Simulation summary

formula & space group & system & theory & remark & result & observed \\
\hline
tetragonal Ba3Mg4Zn4 & I-42m, tetragonal & Sr at the Ba position, 1 out of 9 & HSE06 & - & substitutional energy 0.06 eV & - \\
InGa2AlAs4 & C2/m & neutral In vacancy, 32-atom cell, from the pure elements & LDA & doubtful: it includes the strain energy of another functional's geometry & E_form 1.16 eV & - \\
monoclinic NbMo3S4Se4 & Cm, monoclinic & isolated sheet, 1-layer slab & rVV10 & - & cleavage energy Ecl 0.48 J/m^2 & - \\
tetragonal Y3Ru2Ni(101) surface & P4/mmm, tetragonal & 9.6-Å-thick slab & MVS & - & DOS within ~0.2 eV of EF 0.706 states/eV per atom & - \\
orthorhombic AgBiSnS4 & Imma, orthorhombic & - & rMS-RPBEl & - & computed largest energy gap near the Fermi level 0.403 eV; computed E_LUMO − E_HOMO 0.403 eV & - \\
trigonal CaMgPt2Al2 & P-3m1, trigonal & In at the Al position, 1 out of 12 & BEEF-vdW & - & DOS within ~0.4 eV of EF 0.378 states/eV per atom & - \\
tetragonal ordered Si0.5Ge0.5 & P-4m2, tetragonal & Sb at the Ge position (next to 4 Si), 1 out of 32 & SOGGA & - & computed largest energy gap near the Fermi level 0.209 eV; computed E_LUMO − E_HOMO 0.000 eV & Si0.5Ge0.5 (alloy, amorphous): optical gap = 1.45 eV (film, hydrogenated a-Si,Ge:H, about 50 at.% Ge, glow discharge, Tauc plot) \\
orthorhombic CaAg2GeS4(100) surface & I222, orthorhombic & 16.9-Å-thick slab & PBEsol & - & ionization energy 5.06 eV & - \\